Simulation summary

HSE12 run on CrIr2 (No. 63), (001) surface, 8.5 Å slab finished: work function = 5.25 eV
AM05 run on HfRhNiZn (No. 119), (100) surface, 6.0 Å slab finished: work function = 3.77 eV
HSE run on Mg5Zn (No. 155), (10-10) surface, 9.2 Å slab finished: work function = 3.68 eV
LDA run on Ni5AsTe2, ultrathin sheet finished: work function = 4.06 eV
HSEsol run on LaCu2Zn4 (No. 139), (101) surface, 8.0 Å slab finished: work function = 4.45 eV
GGA-PBEsol run on Pd3AuBi2Sb6 (No. 148), (0001) surface, 11.1 Å slab finished: work function = 4.20 eV
WC run on In (P4132), (001) surface, 6.0 Å film finished: work function = 3.86 eV; vs expt.: In (phase not stated): work function = 4.12 eV (polycrystal or average over low-index faces)
WC run on BeP2 (No. 15), (001) surface, 3.7 Å slab finished: work function = 4.13 eV
MS0 run on LaAgAsF, thin film exposing the (100) face, ≈8-Å-thick layer, indices in the ordered crystal's lattice basis finished: work function = 3.58 eV
GGA-PBEsol run on ordered W0.75Mo0.25C, thin film exposing the (100) face, ~7 Å slab cut parallel to {11-20} of the hexagonal parent structure, with Cr occupying the outermost Mo sites finished: work function = 4.69 eV
HSE run on Ta5Mo2, thin film exposing the (0001) face, approximately 13 Å thick, {111} in cubic notation, with niobium replacing the outermost tantalum finished: work function = 3.48 eV
r²SCAN run on Hf2Sn, (001) film, about 14 Å thick, with Zr for the outermost Hf finished: work function = 3.65 eV
GGA-PBEsol run on ScZrGe (P4/nmm), (001) surface, 15.0 Å film finished: work function = 3.15 eV
HSE run on AuIn2Sn2Sb (No. 166), (11-20) surface, 10.8 Å slab finished: work function = 4.19 eV
GGA-PBEsol run on Nb3VGa2C2 (No. 156), (11-20) surface, 7.7 Å slab finished: work function = 3.66 eV
r²SCAN run on YGa4 (Imma), (100) surface, 6.6 Å film finished: work function = 3.87 eV
GGA-PBEsol run on CoNi2 (No. 164), (0001) surface, 18.0 Å slab finished: work function = 5.03 eV
r²SCAN run on BaPd4B (No. 62), (001) surface, 17.9 Å slab finished: work function = 2.86 eV
GGA-PBEsol run on V11Fe (No. 71), (001) surface, 12.4 Å slab finished: work function = 4.88 eV
GGA-PBEsol run on RhGaSb (F-43m), (110) surface, 6.5 Å film finished: work function = 4.60 eV
GGA-PBEsol run on Ti5GeSb2 (No. 140), (101) surface, 6.9 Å slab finished: work function = 3.84 eV
r2SCAN+rVV10 run on YScRuAg (No. 99), (110) surface, 9.3 Å slab finished: work function = 3.75 eV
HISS run on YZr2Ga (No. 63), (110) surface, 8.3 Å slab finished: work function = 3.08 eV
vdW-DF3-opt1 run on Y2Pt6Si (No. 12), (110) surface, 9.5 Å slab finished: work function = 4.08 eV